DFT results

| crystal | space group | system | theory | remark | log10 of the fluorine solubility (atoms per host atom) at 100 °C | log10 of the fluorine solubility (atoms per host atom) at 400 °C | log10 of the fluorine solubility (atoms per host atom) at 800 °C |
|---|---|---|---|---|---|---|---|
| N<sub>3</sub>Nb<sub>4</sub> | I4/mmm | F<sub>i</sub>, F_N plus the kicked-out N atom, p_HF = p_H<sub>2</sub> = 1 bar, competing compounds not considered | PBEsol on rescaled r2SCAN geometries | not checked against measurements; the lowest interstitial has a host atom off its site, which may take a high barrier to reach | -27.8 | -17.3 | -12.3 |
| MoN | Pnma | interstitial F, under 1 bar of F2, if no compound forms | r2SCAN meta-GGA | not checked against measurements; the defect's cell may have distorted, which slightly raises its energy | -25.3 | -16.3 | -12.0 |
| Si<sub>3</sub>Ti<sub>5</sub> | P6<sub>3</sub>/mcm | F<sub>i</sub>, p(HF) = p(H<sub>2</sub>) = 1 bar, assuming no compound formation | PBEsol on rescaled r2SCAN geometries | not checked against measurements; beyond the dilute limit, so only a formal value | 11.0 | 3.8 | 0.6 |
| B<sub>2</sub>Zr | P6/mmm | F<sub>i</sub>, p(HF) = p(H<sub>2</sub>) = 1 bar, assuming no compound formation | r2SCAN meta-GGA | not checked against measurements | -78.6 | -45.9 | -30.7 |
| B<sub>2</sub>Hf | P6/mmm | F<sub>i</sub>, p(HF) = p(H<sub>2</sub>) = 1 bar, assuming no compound formation | RPBE on rescaled r2SCAN geometries | not checked against measurements | -90.0 | -52.2 | -34.7 |
| V | Im-3m | F<sub>i</sub>, p(HF) = p(H<sub>2</sub>) = 1 bar, assuming no compound formation | PBEsol on rescaled r2SCAN geometries | not checked against measurements; run without spin, though r2SCAN would give the crystal moments | -13.8 | -9.5 | -7.5 |